With r2SCAN meta-GGA, we obtain for tetragonal RuAgCaF6 in P42nm, No. 102 a mean Bader basin volume (Ag) of 19.6 Å³, a mean Bader basin volume (Ca) of 12.3 Å³, a mean Bader basin volume (Ru) of 12.6 Å³ and a mean Bader basin volume (F) of 15.2 Å³.
Calculations on triclinic Ni2FeV3P6O24 in P1, No. 1 with r2SCAN+U yield a mean Bader basin volume (Ni) of 10.3 Å³, a mean Bader basin volume (Fe) of 7.4 Å³, a mean Bader basin volume (V) of 7.1 Å³, a mean Bader basin volume (P) of 2.8 Å³ and a mean Bader basin volume (O) of 14.8 Å³.
With r2SCAN meta-GGA, we obtain for tetragonal LiCmMo2O8 in I-4, No. 82 a mean Bader basin volume (Li) of 4.0 Å³, a mean Bader basin volume (Cm) of 16.2 Å³, a mean Bader basin volume (Mo) of 9.6 Å³ and a mean Bader basin volume (O) of 14.2 Å³.
With r2SCAN+U+rVV10, we obtain for tetragonal WK2Br2Cl4 in I4/m, No. 87 a mean Bader basin volume (K) of 21.3 Å³, a mean Bader basin volume (W) of 13.4 Å³, a mean Bader basin volume (Br) of 36.3 Å³ and a mean Bader basin volume (Cl) of 29.9 Å³.
With r2SCAN+U, we obtain for tetragonal Cr2CdYO8 in I-4m2, No. 119 a mean Bader basin volume (Y) of 12.0 Å³, a mean Bader basin volume (Cd) of 13.5 Å³, a mean Bader basin volume (Cr) of 7.2 Å³ and a mean Bader basin volume (O) of 14.7 Å³.
Calculations on orthorhombic Ga4AgCoSc2 in Amm2, No. 38 with r2SCAN meta-GGA yield a mean Bader basin volume (Sc) of 11.7 Å³, a mean Bader basin volume (Co) of 16.3 Å³, a mean Bader basin volume (Ag) of 20.6 Å³ and a mean Bader basin volume (Ga) of 17.8 Å³.
With r2SCAN meta-GGA, we obtain for orthorhombic Ru4VTi3 in Pmmm, No. 47 a mean Bader basin volume (Ti) of 9.0 Å³, a mean Bader basin volume (V) of 9.8 Å³ and a mean Bader basin volume (Ru) of 19.1 Å³.
With r2SCAN meta-GGA, we obtain for orthorhombic Tl3K5O in Cmcm, No. 63 a mean Bader basin volume (K) of 25.8 Å³, a mean Bader basin volume (Tl) of 49.7 Å³ and a mean Bader basin volume (O) of 24.8 Å³.
Calculations on triclinic Fe7P6O24 in P-1, No. 2 with r2SCAN+U yield a mean Bader basin volume (Fe) of 9.0 Å³, a mean Bader basin volume (P) of 2.7 Å³ and a mean Bader basin volume (O) of 13.9 Å³.
With r2SCAN+rVV10, we obtain for monoclinic Ca6Ge2NS in P21/c, No. 14 a mean Bader basin volume (Ca) of 15.2 Å³, a mean Bader basin volume (Ge) of 51.8 Å³, a mean Bader basin volume (N) of 20.6 Å³ and a mean Bader basin volume (S) of 31.4 Å³.
With r2SCAN meta-GGA, we obtain for triclinic Bi6MgO20As4 in P-1, No. 2 a mean Bader basin volume (Bi) of 19.0 Å³, a mean Bader basin volume (Mg) of 5.4 Å³, a mean Bader basin volume (As) of 7.8 Å³ and a mean Bader basin volume (O) of 14.7 Å³.
With r2SCAN meta-GGA, we obtain for orthorhombic Mg4La3Sr in Pmmm, No. 47 a mean Bader basin volume (Sr) of 24.0 Å³, a mean Bader basin volume (La) of 33.8 Å³ and a mean Bader basin volume (Mg) of 34.1 Å³.
With r2SCAN+rVV10, we obtain for trigonal Al2NaCsI8 in P-3, No. 147 a mean Bader basin volume (Cs) of 43.3 Å³, a mean Bader basin volume (Na) of 10.1 Å³, a mean Bader basin volume (Al) of 6.8 Å³ and a mean Bader basin volume (I) of 53.3 Å³.
Calculations on monoclinic La6As3Se2S in C2/m, No. 12 with r2SCAN+rVV10 yield a mean Bader basin volume (La) of 23.1 Å³, a mean Bader basin volume (As) of 34.6 Å³, a mean Bader basin volume (Se) of 33.4 Å³ and a mean Bader basin volume (S) of 30.6 Å³.
Calculations on monoclinic AlAg3Y6 in P21/m, No. 11 with r2SCAN meta-GGA yield a mean Bader basin volume (Y) of 19.7 Å³, a mean Bader basin volume (Ag) of 34.7 Å³ and a mean Bader basin volume (Al) of 38.1 Å³.
Calculations on TaNi3Se4 in P-43m with r2SCAN meta-GGA yield a mean Bader basin volume (Ni) of 14.3 Å³, a mean Bader basin volume (Ta) of 14.1 Å³ and a mean Bader basin volume (Se) of 27.8 Å³.